Task: estimate the DFT-PBE result for the (110) surface plane of As3 Ga2 In1 (Cmc21) (film thickness 12.0 Å) (remark: doubtful: it includes the strain energy of another functional's geometry).
Answer: γ_surf 0.42 J/m²